First-principles data

In7As5Sb2 (space group C2/m), S_Sb center, 1 in 4 | rev-vdW-DF2 (remark: doubtful: it includes the strain energy of another functional's geometry) | substitutional energy: -1.61 eV
L12 Fe3Ge, Si_Fe center, 1 in 24 | PBEsol | substitutional energy: 0.06 eV
Sr2Cu3ZnSn4 (space group C222), Al substituting for Sn (site 1 of 3), 1 in 12 | r2SCAN | substitutional energy: 0.09 eV
La2AlSi (space group Pmc21), As_Si center, 1 in 8 | MACE-MPA-0 (machine-learned potential) | substitutional energy: -1.10 eV
La2Pd4GeAs3 (space group C222), Si substituting for As (5-fold site), 1 in 9 | rev-vdW-DF2 (remark: doubtful: it includes the strain energy of another functional's geometry) | substitutional energy: -0.04 eV
LiCa2NSe (space group P4/mmm), O_N center, 1 in 8 | PBEsol+D3(BJ) (remark: doubtful: it includes the strain energy of another functional's geometry) | substitutional energy: -2.91 eV
GeBi4S7 (space group Cm), Sb_Bi center (site 2 of 4), 1 in 12 | r²SCAN+rVV10+SOC | substitutional energy: 0.06 eV
Ta2Si (ditantalum silicide) (space group I4/mcm), Hf_Ta center, 1 in 16 | rev-vdW-DF2 (remark: doubtful: it includes the strain energy of another functional's geometry) | substitutional energy: -0.26 eV
Ti2CrRh2CoAl2 (space group P-4m2), Pt_Rh center (site 1 of 2), 1 in 8 | mBEEF (remark: doubtful: it includes the strain energy of another functional's geometry) | substitutional energy: -0.09 eV
D022 vanadium trialuminide, Si_V center, 1 in 9 | r2SCAN | substitutional energy: 3.64 eV
Ta (elemental tantalum) (space group Im-3m), Cr_Ta center, 1 in 32 | HSE06 | substitutional energy: 1.19 eV
ScZrRh2 (space group Fm-3m), In_Zr center, 1 in 8 | HSE06 | substitutional energy: -0.19 eV